Simulation summary

Co3RuSi8 (space group Fmmm), neutral antisite Ru on the Si sublattice, 24-atom cell by HISS -> density of states within about 0.4 eV of the Fermi energy 0.282 states/eV per atom
Zn2CdMgS4 (space group I-42m), Zn-site Hg, 1 in 8 by DFT-PBEsol -> theoretical maximum gap around the Fermi energy 1.760 eV, theoretical ε(lowest unoccupied) − ε(highest occupied) 1.760 eV
V6MoWMn8 (space group Fmmm) by PET-OMat-S (machine-learned potential) -> Hill shear modulus 114.0 GPa, VRH Young's modulus 292.9 GPa, maximum phonon frequency at Γ (simulation cell) 304.6 1/cm, ΔE_mix vs. Pmmm V3WMn4 and Pmmm V3MoMn4 0.434 meV/atom, Poisson's ratio νH in the Hill approximation 0.285, longitudinal sound speed in the polycrystalline material 6.615 km/s
HgRbSbSe3 (space group P2_1/c), Hg-site In, 1 in 4 by DFT-r2SCAN (remark: doubtful: the k-mesh, or the interpolation on it, may be too coarse) -> lattice constant a 7.838 angstrom, cell length b 11.62 angstrom, cell parameter along the c axis 8.945 angstrom
GaZnBa (space group Pnma), (010) slab, 7.3 Å film by DFT (LDA) -> work function φ 3.07 eV
GaCuPt2 (space group I4/mmm), (100) slab, 4.0 Å film by DFT-HSE06 (remark: doubtful: it includes the strain energy of another functional's geometry) -> surface energy γ 1.73 J m-2
AgPdZr (space group P6_3/mmc), neutral antisite Ag on the Pd sublattice, 36-atom cell by mBEEF -> density of states within about 0.4 eV of the Fermi energy 0.683 states/eV per atom
In2AgAu8 (space group Immm) by DFT-PBEsol -> formation energy -0.10 eV per atom
Pt2Ti2S6TeSe (space group P1) by rVV10 -> B0 41 GPa
NbHf5N6 (space group R32) by r2SCAN+SOC -> density of states within about 0.4 eV of the Fermi energy 0.276 states/eV per atom
Al3In3P4Sb2 (space group P1), neutral P-site vacancy (site 2 of 4), 24-atom cell, from the pure elements by DFT-HSE06 (remark: doubtful: it includes the strain energy of another functional's geometry) -> defect formation energy 3.49 eV
Al2Ag2Ba (space group P4/nmm) by SOGGA -> density of states within about 0.2 eV of the Fermi energy 0.675 states/eV per atom
CuRh8 (space group I4/mmm) by DFT-PBEsol -> second-order elastic constant C33 415.7 GPa, second-order elastic constant C44 167.4 GPa, Poisson's ratio νH in the Hill approximation 0.288, longitudinal sound speed in the polycrystalline material 6.109 km/s, vt (polycrystal) 3.335 km/s, θD from the mean sound velocity 466.8 K
Al6P2As3Sb (space group Pm), neutral Sb-on-P antisite (site 1 of 2), 72-atom cell by mBJ -> theoretical maximum gap around the Fermi energy 1.368 eV, theoretical ε(lowest unoccupied) − ε(highest occupied) 1.368 eV
Ca3SrGe2 (space group Pmc2_1), (110) slab, 12.8 Å film by DFT-HSE06 -> theoretical direct gap Eg,dir 0.535 eV
ZrCu2Tl2S4 (space group C2/m), (010) slab, 3.7 Å film by DFT-HSE06 -> surface energy γ 0.28 J m-2